Calculated properties

Within TASK, an As vacancy near the interface of Al2O3 on As-terminated GaAs(001) (9.4 Å into the GaAs from interface 1, the upper As-terminated (001) face of GaAs against Al2O3, at a site bonded to 4 Ga) (remark: one site in one model; the defect moves or rebonds away from this site; not converged with the cell's size; the same calculation in HSE06 missed its lab check) is found to have a transition level above valence band of GaAs (-1/-3) of 1.02 eV.